Calculated properties

Formula	Case	Method	Remark	⁶⁷Zn quadrupole coupling C_Q (eQV_zz/h) [MHz]
amorphous InGaZnO4 (cooled at 3 K/ps)	Zn atom (bonded to 4 O at 1.89 to 2.15 Å), defect-free, quenched sample 2	r2SCAN with semicore states	such values missed their lab check; a learned potential made the glass	-32.1